Simulation summary

crystal & system & theory & remark & bulk energy of the parent phase with respect to monoclinic P21/c bulk [meV per cation] \\
\hline
isolated slab with 8 metal-atom layers built from bulk ferroelectric Pca21 Hf$_{0.5}$Zr$_{0.5}$O$_{2}$ in the (101) orientation & polar axis c, Hf and Zr in alternate planes, with 1 × (O replaced by 2 Cl) on each face per 37 Å² cell & r²SCAN on r²SCAN+rVV10 geometries & not checked against measurements & 54.6 \\